Computed values

We ran r2SCAN on AsVO4 (space group I41/amd) and found that its energy of formation is -1.7 eV/atom.
When LaSc2H3At6 (space group Cm) is calculated with r²SCAN+D3(BJ), the energy of formation is -1.2 eV/atom.
When InPOTeSe2 (space group P1) is calculated with LDA (remark: doubtful: it includes the strain energy of another functional's geometry), the energy of formation is -0.6 eV/atom.
When TlRbSe (space group F-43m) is calculated with RPA@r²SCAN, the energy of formation is -0.8 eV/atom.
We ran PBEsol on In<sub>2</sub>Zn<sub>2</sub>YLa (space group #164) and found that its energy of formation is -0.5 eV/atom.
When Pd<sub>2</sub>ZrCa (space group #123) is calculated with r²SCAN+rVV10 (remark: doubtful: it includes the strain energy of another functional's geometry), the energy of formation is -0.7 eV/atom.
We ran WC on ordered Ga<sub>0.25</sub>Al<sub>0.75</sub>Sb (space group #25) and found that its energy of formation is -0.1 eV/atom.
We ran MS-PBEl on ordered Zr<sub>0.2</sub>Ti<sub>0.8</sub>C (space group #87) (remark: doubtful: it includes the strain energy of another functional's geometry) and found that its energy of formation is -0.9 eV/atom.
We ran PET-OMAD-S (machine-learned potential) on Mg2HfGeSe6 (space group R3) and found that its energy of formation is -0.9 eV/atom.
We ran optB86b-vdW on Sn<sub>2</sub>Ti<sub>2</sub>Te<sub>3</sub>SSe<sub>4</sub> (space group #1) (remark: doubtful: it includes the strain energy of another functional's geometry) and found that its energy of formation is -0.4 eV/atom.
We ran r2SCAN on In<sub>2</sub>AlGa<sub>2</sub>N<sub>5</sub> (space group #160) and found that its energy of formation is -0.5 eV/atom.
When BiSnCu (space group #186) is calculated with vdW-DF3-opt2, the energy of formation is 0.1 eV/atom.